Calculated properties

When CsRbCaMgSb₂ (space group Pmm2) (1 + 1 superlattice) is calculated with TASK (remark: doubtful), the hole effective mass m_h* harmonically averaged over directions is 1.001 m₀.

We ran PBEsol on Si2Ge2N4SO (space group Cm) (2 + 2 superlattice) and found that its hole effective mass m_h* harmonically averaged over directions is 1.815 m₀.

When Li₂MnBr₂Cl₂ (space group Cmmm) (1 + 1 superlattice) is calculated with EV93 (remark: doubtful), the hole effective mass m_h* harmonically averaged over directions is 1.919 m₀.

We ran r2SCAN on CuCNSe (space group R3m) and found that its hole effective mass m_h* harmonically averaged over directions is 0.532 m₀.

We ran r2SCAN on Cs2Au2TeSe (space group Amm2) (1 + 1 superlattice) and found that its hole effective mass m_h* harmonically averaged over directions is 0.753 m₀.

We ran r2SCAN on Cu₂CdGeSe₂S₂ (space group Fmm2) (1 + 1 superlattice) and found that its hole effective mass m_h* harmonically averaged over directions is 0.455 m₀.

When LaScAg₂Cd₂P₄ (space group P3m1) (1 + 1 superlattice) is calculated with BEEF-vdW, the hole effective mass m_h* harmonically averaged over directions is 0.208 m₀.

We ran HSE06 on InGaP2 (space group Cmmm) (3 + 3 superlattice) and found that its hole effective mass m_h* harmonically averaged over directions is 0.299 m₀.

When gallium phosphide (GaP) (space group P4₂/mnm) is calculated with HSE06, the hole effective mass m_h* harmonically averaged over directions is 0.314 m₀. Experimentally, GaP (sphalerite, F-43m) has a hole mass of 0.67 m_e.

We ran PBEsol on MgAlGaSe4 (space group P222) (3 + 3 superlattice) (remark: doubtful) and found that its hole effective mass m_h* harmonically averaged over directions is 1.224 m₀.

We ran LMBJ on AcHClI (space group R3m) (remark: doubtful) and found that its hole effective mass m_h* harmonically averaged over directions is 3.131 m₀.

When t-zirconium dioxide is calculated with HLE17 (remark: doubtful), the hole effective mass m_h* harmonically averaged over directions is 1.454 m₀.